Simulation summary

USbS [P4/nmm] / hybrid DFT (HSE06) / formation energy per atom -1.5 eV/atom
MgSnPAs [I212121] / DFT (r2SCAN) / electron effective mass m* 0.13 m₀